At the PBEsol ΔSCF on r²SCAN geometries level, Be on Ga's site next to Si on Ga's site in beta-Ga2O3 (C2/m) (charge 0, on the Ga site with 4 O at 1.84 to 1.87 Å, atom: Be with 4 O at 1.65 to 1.78 Å, part of the defect) (remark: such values missed their lab check, which had only other elements) shows a Be 1s BE shift referenced to the beryllium-on-gallium defect with charge -1 of 0.67 eV.